DFT results

Mg₃Pd₂Al in Fd-3m
functional: r2SCAN
E_f: -0.65 eV/atom